DFT results

[ωB97M-V//ωB97X-D3(BJ)] gas-phase dissociation SiMe(NHMe)⁺ → Si(NHMe) + CH3⁺ (remark: not checked against measurements): fragmentation energy at 0 K = 5.14 eV
[ωB97M-V//ωB97X-D3(BJ)] the gas-phase dissociation CHF=CF⁺ → CHFC + F⁺, parent molecule: 1,2-difluorovinyl radical (remark: not checked against measurements; a ground state's spin is unsure): fragmentation energy at 0 K = 12.07 eV
[ωB97M-V//ωB97X-D3(BJ)] gas-phase dissociation SF6⁺ (in loosely held pieces) → SF5⁺ + F (remark: not checked against measurements): fragmentation energy at 0 K = 0.08 eV
[ωB97M-V//ωB97X-D3(BJ)] gas-phase dissociation GaCl2(OtBu)⁺ → GaCl2⁺ + OtBu (remark: not checked against measurements): fragmentation energy at 0 K = 2.36 eV
[ωB97M-V//ωB97X-D3(BJ)] gas-phase dissociation SeMe(SH)⁻ → Se(SH)⁻ + CH3 (remark: not checked against measurements): fragmentation energy at 0 K = 1.08 eV
[ωB97M-V//ωB97X-D3(BJ)] gas-phase dissociation ZnEt2⁺ → ZnEt⁺ + C2H5 (remark: not checked against measurements): fragmentation energy at 0 K = 1.59 eV
[ωB97M-V//ωB97X-D3(BJ)] the gas-phase dissociation TaH2Cl⁻ → TaHCl⁻ + H (remark: not checked against measurements; a ground state's spin is unsure): fragmentation energy at 0 K = 2.83 eV
[ωB97M-V//ωB97X-D3(BJ)] the gas-phase dissociation SiF(NH2)2⁻ → SiF(NH2) + NH2⁻ (remark: not checked against measurements): fragmentation energy at 0 K = 2.90 eV
[ωB97M-V//ωB97X-D3(BJ)] the gas-phase dissociation SiHMeCl2⁻ → SiHCl2⁻ + CH3 (remark: not checked against measurements; the ion is at best metastable): fragmentation energy at 0 K = 1.59 eV
[ωB97M-V//ωB97X-D3(BJ)] Sn(CF3)⁻(g) → Sn(g) + CF3⁻(g) (remark: not checked against measurements; an atom's spin-orbit lowering may be too small): fragmentation energy at 0 K = 2.16 eV
[ωB97M-V//ωB97X-D3(BJ)] the gas-phase dissociation SeMeBr⁻ → SeMe + Br⁻ (remark: not checked against measurements): fragmentation energy at 0 K = 0.44 eV
[ωB97M-V//ωB97X-D3(BJ)] gas-phase dissociation Fe(CO)3(NMe3)⁺ → Fe(CO)2(NMe3) + CO⁺ (remark: not checked against measurements; a ground state's spin is unsure; spin-contaminated): fragmentation energy at 0 K = 9.68 eV
[ωB97M-V//ωB97X-D3(BJ)] the gas-phase dissociation HfCl3(NiPr2)⁺ → HfCl2(NiPr2) + Cl⁺ (remark: not checked against measurements): fragmentation energy at 0 K = 10.17 eV
[ωB97M-V//ωB97X-D3(BJ)] formation of RuH(PF3)2⁺ by gas-phase elimination of atomic H from the rearranged molecular ion RuH2(PF3)2⁺ (remark: not checked against measurements): fragmentation energy at 0 K = 1.94 eV
[ωB97M-V//ωB97X-D3(BJ)] gas-phase dissociation Sb(OEt)⁻ → Sb + OEt⁻ (remark: not checked against measurements): fragmentation energy at 0 K = 2.09 eV
[ωB97M-V//ωB97X-D3(BJ)] formation of the Pb(OH)⁻ product ion from gas-phase Pb(OH)2⁻ by OH loss (remark: not checked against measurements): fragmentation energy at 0 K = 3.37 eV